{"compound": "reactant complex of the gas-phase oxygen transfer RhCl3 + N2O → RhOCl3 + N2", "system": "singlet spin state", "method": "ωB97M-V//ωB97X-D3(BJ)", "remark": "not checked against measurements; a ground state's spin is unsure", "H_rel (298 K, separated reactants as zero) [kJ mol⁻¹]": -49.7}
{"compound": "amorphous InGaZnO4 of low density (4.75 g/cm³)", "system": "In atom (bonded to 5 O; 3.74 Å from the defect) at an O vacancy holding one H (charge -1; as H on metal; the missing O was bonded to 2 In and 1 Ga; nearest metals Ga at 1.9 Å, In at 2.0 Å, In at 3.1 Å, Zn at 3.1 Å and In at 3.8 Å)", "method": "r2SCAN", "remark": "not checked against measurements; a learned potential made the glass; it may ionize in a larger cell; metals trap two of the electrons, and in HSE06 such forms are almost never as stable as charge +1; without the cell's charged background, about 0.2 eV higher per unit of positive charge; with the core hole its sign may differ", "In 1s binding energy shift in the initial-state approximation, relative to the In mean in the pristine film [eV]": 0.02, "In 1s binding energy shift in the initial-state approximation, relative to the same atom without the defect [eV]": 0.18}
{"compound": "amorphous mixed oxide of indium, gallium and zinc in the atomic proportions 2:1:2", "system": "In atom (bonded to 6 O; 3.39 Å from the defect) at an O vacancy (charge 0; the missing O was bonded to 1 In, 1 Ga and 1 Zn; nearest metals Zn at 1.7 Å, In at 1.8 Å, Ga at 2.4 Å, Zn at 2.9 Å and In at 3.2 Å)", "method": "HSE06 on r2SCAN geometries", "remark": "such values missed their lab check, which had only other elements; a learned potential made the glass", "¹¹⁵In nuclear quadrupole coupling constant (C_Q) [MHz]": -204}
{"compound": "amorphous mixed oxide of indium, gallium and zinc in the atomic proportions 1:1:4", "system": "Ga atom (bonded to 4 O at 1.82 to 1.88 Å) (the higher in coupling of 2 such), defect-free, melt-quenched sample 4", "method": "HSE06 on r2SCAN geometries", "remark": "such values missed their lab check; a learned potential made the glass", "⁷¹Ga NMR quadrupolar coupling parameter C_Q [MHz]": 13.8}
{"compound": "LaNiGa2", "space_group": "Cmmm", "system": "r2SCAN structure, axes a < c < b", "method": "r2SCAN+SOC", "specific Sharvin conductance, (111) plane [×10¹⁵ S/m²]": 0.637}
{"compound": "amorphous mixed oxide of indium, gallium and zinc in the atomic proportions 5:1:6", "system": "O atom (neighbours Zn at 1.96 Å (which has 4 O), Zn at 1.99 Å (4 O), In at 2.05 Å (5 O); 3.53 Å from the defect) at an O vacancy (charge 0; the missing O was bonded to 2 In and 1 Ga; nearest metals Ga at 1.5 Å, In at 1.8 Å, Zn at 3.2 Å, In at 3.3 Å and Zn at 3.4 Å)", "method": "r2SCAN ΔSCF", "remark": "not checked against measurements; a learned potential made the glass; includes a lasting rearrangement of the glass", "O 1s core-level binding energy shift relative to the O average in the defect-free film [eV]": -0.38}
{"compound": "H-passivated 4H-SiC(0001)", "system": "reaction SiH3(g) + H* → SiH4(g) (abstraction by a radical) at a surface Si atom, A = 0.98 nm² per surface cell", "method": "HSE06-D3(BJ)//r2SCAN+rVV10 with a ωB97M-V cluster correction", "remark": "r2SCAN+rVV10 missed its lab check on barriers; a barrierless path may exist", "E_a from the adsorbed state [eV]": 0.31, "apparent barrier referenced to separated reactants [eV]": 0.10, "reverse activation energy from the adsorbed products [eV]": 0.24, "E_a,overall incl. desorption (largest energy increase from any state to a later one) [eV]": 0.31}
{"compound": "CoH(PF3)2* fragmentation step giving CoH(PF3)* + PF3* on a CoSi(100) slab with an Co/Si mixed termination", "method": "rev-vdW-DF2", "d_TS(Co-P), breaking bond [Å]": 2.20, "ν‡ (magnitude of the imaginary frequency, fixed slab) [cm^-1]": 45, "net atomic Bader charges summed over the adsorbate in the transition state [e]": -0.66, "change in forward activation energy on including zero-point energy [eV]": -0.02}
{"compound": "a-Ta2O5 with a surface OH coverage of 4.7 per nm²", "system": "reaction [C2H3O2]H* + Ru(EtCp)2 → [C2H3O2]Ru(EtCp)* + EtCpH (Ru(EtCp)2 = bis(ethylcyclopentadienyl)ruthenium) at a full inhibitor layer of acetic acid (bound by AcOH + OH* → C2H3O2* + H2O; 3.9 per nm²), less one molecule per cell,, 1.27 nm² supercell, gas pressure 10 Pa", "method": "transition-state theory on r2SCAN+rVV10", "remark": "not checked against measurements; from a constrained structure, not a true saddle; one patch of a glass that a learned potential made; the slab has a lower form; with estimated vibrations", "log10(r_net / s⁻¹) per site at 150 °C, competing reactions neglected": -15.5, "log10(r_net / s⁻¹) per site at 250 °C, competing reactions neglected": -11.8, "log10(r_net / s⁻¹) per site at 350 °C, competing reactions neglected": -10.3}
{"compound": "unimolecular decomposition of the isolated GeCl(NH2) cation to GeCl + NH2⁺", "method": "ωB97M-V//ωB97X-D3(BJ)", "remark": "not checked against measurements", "dissociation energy D_0 [eV]": 5.34}
{"compound": "RuO(CH2CHCH2)(a) → Ru(CH2CHCH2)(a) + O(a) on the Ru(0001) facet", "method": "r2SCAN+rVV10//rev-vdW-DF2", "remark": "this method puts whole depositions too far uphill", "reaction energy E_rxn, non-interacting separate adsorbates [eV]": -0.29}
{"compound": "WO3", "space_group": "P21/c", "system": "interstitial C", "method": "DD-RSH-CAM", "remark": "this charge state isn't settled", "d_NN(C–O) at q = +4 [Å]": 1.25, "d_NN(C–O) at q = +3 [Å]": 1.25}
{"compound": "SiCl3F(a) → SiCl3(a) + F(a) on the Si-terminated (10-12) face of NbSi2", "method": "rev-vdW-DF2", "remark": "not checked against measurements", "reaction energy E_rxn, non-interacting separate adsorbates [eV]": -0.54}
{"compound": "polar Pca2₁ orthorhombic ZrO2", "system": "biaxially strained (+2%) (111) film, monodomain state, direction 1 the long axis and direction 3 the polar axis, with P measured from fluorite", "method": "LDA", "remark": "not checked against measurements", "out-of-plane d33,f of a substrate-clamped film [pm/V]": -0.52}
{"compound": "InP(110) (initially clean) + 6.1 HF(ads) per nm²", "system": "surface area of 1.47 nm² per cell", "method": "HSE06//r2SCAN+rVV10", "remark": "r2SCAN+rVV10 missed its lab check on level shifts", "ΔE_vac vs. the unmodified surface (referenced to the potential deep in the slab) [eV]": 0.51}
{"compound": "an isolated pair of neutral Be and Cs atoms", "system": "lowest electronic state found, relative to the separate atoms", "method": "scalar-relativistic PBE0", "remark": "not checked against measurements", "potential energy of interaction with the atoms 2.6 Å apart [eV]": 0.470, "potential energy of interaction with the atoms 2.8 Å apart [eV]": 0.195, "potential energy of interaction with the atoms 3 Å apart [eV]": 0.050, "potential energy of interaction with the atoms 3.25 Å apart [eV]": -0.175}